First-principles data

With SevenNet-0 (machine-learned potential), we obtain for Ag1 K1 O2 S2 Zn3 (Cm) (remark: doubtful: the cell and its end members may not have kept one structure) a mixing energy relative to KAgZn3O4 and KAgZn3S4 in the Cm structure of 54.74 meV per atom.